{"compound": "MoY on amorphous SiO2", "method": "DFT-r2SCAN", "remark": "a learned potential made the glass; the effective work function missed its lab check", "unrelaxed interfacial separation energy per unit area [J/m^2]": 2.523}
{"compound": "Y3Mg2RhIr2Zn", "space_group": "Amm2, No. 38", "method": "DFT-r2SCAN", "zz component of the Ir electric-field-gradient tensor in its principal axis system [×10²¹ V/m²]": 15.4, "iridium electric field gradient (EFG) asymmetry parameter": 0.47, "Ir quadrupolar coupling constant CQ (absolute value) [MHz]": 305, "highest pure quadrupole resonance frequency of iridium [MHz]": 158}